Relaxed structures from a DFT study of these cases:
- Hf in place of one Al atom in the top plane of the Al-terminated NiAl(100) surface
- Hf in place of one Al atom 2.9 Å below the Al-terminated NiAl(100) surface
- Hf in place of one Al atom 5.7 Å below the Al-terminated NiAl(100) surface

They can include metastable forms, forms that only their symmetry keeps from distorting, and reference structures, such as a clean host or a free molecule. Many lattices were held, and may come from another functional. Learned potentials proposed many of the starting structures, and made any amorphous part.

A slab (39 Al, 1 Hf and 32 Ni atoms), relaxed in rev-vdW-DF2 with the first 24 atoms held:
72
Lattice="8.1419 0 0 0 8.1419 0 0 0 25" pbc="T T F"
Al 2.035 0 5.5
Al 6.106 0 5.5
Al 0 2.035 5.5
Al 4.071 2.035 5.5
Al 2.035 4.071 5.5
Al 6.106 4.071 5.5
Al 0 6.106 5.5
Al 4.071 6.106 5.5
Ni 0 0 6.939
Ni 4.071 0 6.939
Ni 2.035 2.035 6.939
Ni 6.106 2.035 6.939
Ni 0 4.071 6.939
Ni 4.071 4.071 6.939
Ni 2.035 6.106 6.939
Ni 6.106 6.106 6.939
Al 2.035 0 8.379
Al 6.106 0 8.379
Al 0 2.035 8.379
Al 4.071 2.035 8.379
Al 2.035 4.071 8.379
Al 6.106 4.071 8.379
Al 0 6.106 8.379
Al 4.071 6.106 8.379
Ni 0 0 9.835
Ni 4.071 0.002 9.838
Ni 2.037 2.035 9.839
Ni 6.104 2.035 9.839
Ni 0 4.07 9.834
Ni 4.071 4.069 9.838
Ni 2.036 6.107 9.834
Ni 6.106 6.106 9.834
Al 2.035 -0.001 11.257
Al 0 2.035 11.251
Al 4.07 2.036 11.26
Al 2.035 4.072 11.257
Al 6.107 4.072 11.257
Al 4.071 6.107 11.251
Al 8.141 6.106 11.256
Al 6.107 8.141 11.257
Ni 2.032 2.036 12.681
Ni 6.109 2.036 12.681
Ni 0 4.071 12.674
Ni 4.071 4.075 12.68
Ni 2.035 6.106 12.674
Ni 6.106 6.106 12.675
Ni 0 8.141 12.675
Ni 4.071 8.139 12.681
Al -0.001 2.035 14.117
Al 4.07 2.037 14.109
Al 2.026 4.08 14.138
Al 6.114 4.079 14.137
Al 0.001 6.104 14.136
Al 4.07 6.107 14.117
Al 2.027 8.133 14.138
Al 6.114 8.134 14.137
Ni 2.03 2.036 15.576
Ni 6.11 2.036 15.577
Ni -0.001 4.112 15.615
Ni 4.07 4.078 15.578
Ni 1.993 6.106 15.615
Ni 6.151 6.106 15.612
Ni 0 8.095 15.609
Ni 4.071 8.139 15.578
Al 4.07 2.037 16.927
Al 2.064 0.031 17.041
Al 6.077 0.031 17.041
Al 8.141 2.031 16.95
Al 2.063 4.041 17.041
Al 6.077 4.041 17.041
Al 4.073 6.108 16.951
Hf 8.14 6.109 17.354

A slab (39 Al, 1 Hf and 32 Ni atoms), relaxed in rev-vdW-DF2 with the first 24 atoms held:
72
Lattice="8.1419 0 0 0 8.1419 0 0 0 25" pbc="T T F"
Al 2.035 0 5.5
Al 6.106 0 5.5
Al 0 2.035 5.5
Al 4.071 2.035 5.5
Al 2.035 4.071 5.5
Al 6.106 4.071 5.5
Al 0 6.106 5.5
Al 4.071 6.106 5.5
Ni 0 0 6.939
Ni 4.071 0 6.939
Ni 2.035 2.035 6.939
Ni 6.106 2.035 6.939
Ni 0 4.071 6.939
Ni 4.071 4.071 6.939
Ni 2.035 6.106 6.939
Ni 6.106 6.106 6.939
Al 2.035 0 8.379
Al 6.106 0 8.379
Al 0 2.035 8.379
Al 4.071 2.035 8.379
Al 2.035 4.071 8.379
Al 6.106 4.071 8.379
Al 0 6.106 8.379
Al 4.071 6.106 8.379
Ni 2.042 2.036 9.83
Ni 6.099 2.035 9.83
Ni 0 4.078 9.83
Ni 4.071 4.08 9.842
Ni 2.045 6.106 9.842
Ni 6.097 6.106 9.842
Ni 0 8.135 9.83
Ni 4.071 8.133 9.842
Al 0 2.035 11.238
Al 4.071 2.036 11.24
Al 0 6.106 11.24
Al 2.033 0.003 11.265
Al 6.109 0.003 11.265
Al 2.033 4.069 11.265
Al 6.109 4.068 11.265
Al 4.071 6.107 11.282
Ni 4.07 0.004 12.693
Ni 2.08 2.036 12.678
Ni 6.061 2.035 12.679
Ni 0 4.116 12.678
Ni 4.071 4.067 12.693
Ni 2.032 6.107 12.693
Ni 6.111 6.106 12.693
Ni 0 8.097 12.679
Hf 0 2.035 14.187
Al 4.07 2.036 14.183
Al 2.068 4.102 14.18
Al 6.077 4.101 14.179
Al 0.001 6.106 14.183
Al 4.071 6.106 14.164
Al 2.065 8.112 14.179
Al 6.074 8.11 14.18
Ni 2.073 2.04 15.743
Ni 6.066 2.031 15.74
Ni 0.006 4.109 15.743
Ni 4.076 4.079 15.687
Ni 2.045 6.11 15.686
Ni 6.1 6.103 15.686
Ni 4.067 8.135 15.685
Ni 8.136 8.102 15.741
Al 4.07 2.036 17.084
Al 8.14 2.034 17.129
Al 2.046 4.081 17.074
Al 6.105 4.073 17.073
Al 0.001 6.106 17.084
Al 4.072 6.107 17.062
Al 2.037 8.139 17.072
Al 6.097 8.133 17.074

A slab (39 Al, 1 Hf and 32 Ni atoms), relaxed in rev-vdW-DF2 with the first 24 atoms held:
72
Lattice="8.1419 0 0 0 8.1419 0 0 0 25" pbc="T T F"
Al 2.035 0 5.5
Al 6.106 0 5.5
Al 0 2.035 5.5
Al 4.071 2.035 5.5
Al 2.035 4.071 5.5
Al 6.106 4.071 5.5
Al 0 6.106 5.5
Al 4.071 6.106 5.5
Ni 0 0 6.939
Ni 4.071 0 6.939
Ni 2.035 2.035 6.939
Ni 6.106 2.035 6.939
Ni 0 4.071 6.939
Ni 4.071 4.071 6.939
Ni 2.035 6.106 6.939
Ni 6.106 6.106 6.939
Al 2.035 0 8.379
Al 6.106 0 8.379
Al 0 2.035 8.379
Al 4.071 2.035 8.379
Al 2.035 4.071 8.379
Al 6.106 4.071 8.379
Al 0 6.106 8.379
Al 4.071 6.106 8.379
Ni 0.057 0 9.837
Ni 4.014 0 9.837
Ni 2.035 2.043 9.848
Ni 6.106 2.092 9.837
Ni 0.008 4.071 9.848
Ni 4.063 4.071 9.848
Ni 6.106 6.05 9.837
Ni 2.035 6.099 9.848
Al 2.035 0 11.308
Hf 6.106 0 11.313
Al 0.031 2.065 11.305
Al 4.04 2.065 11.305
Al 2.035 4.07 11.307
Al 6.106 4.07 11.308
Al 0.031 6.076 11.305
Al 4.04 6.076 11.305
Ni 0.059 -0.001 12.783
Ni 4.012 -0.001 12.783
Ni 2.035 2.037 12.765
Ni 6.106 2.093 12.783
Ni 0.002 4.07 12.764
Ni 4.069 4.07 12.764
Ni 6.106 6.047 12.783
Ni 2.035 6.104 12.765
Al 4.071 2.034 14.219
Al 8.14 2.033 14.219
Al 2.035 4.071 14.209
Al 4.071 6.106 14.219
Al 8.14 6.106 14.219
Al 6.106 4.07 14.252
Al 2.035 8.141 14.252
Al 6.106 8.141 14.252
Ni 2.035 2.042 15.718
Ni 6.106 2.043 15.732
Ni 0.006 4.069 15.717
Ni 4.063 4.07 15.718
Ni 2.036 6.098 15.717
Ni 6.106 6.097 15.732
Ni 0.008 8.14 15.733
Ni 4.062 8.141 15.731
Al 0.002 2.037 17.082
Al 4.068 2.036 17.083
Al 2.034 4.07 17.086
Al 6.106 4.07 17.094
Al 0.003 6.102 17.082
Al 4.068 6.103 17.083
Al 2.036 8.14 17.095
Al 6.105 8.14 17.084
